Computed values

Ag1 Cu3 Pt6 Ti2 (No. 8) / rev-vdW-DF2 (remark: doubtful: it includes the strain energy of another functional's geometry) / energy of mixing from TiPt3Ag2 and TiPt3Cu2 in the Cmmm structure: 14.66 meV/atom
Ag1 Cu1 Pt3 Ti1 (No. 6) / rev-vdW-DF2 (remark: doubtful: it includes the strain energy of another functional's geometry) / energy of mixing from TiPt3Ag2 and TiPt3Cu2 in the Cmmm structure: 17.77 meV/atom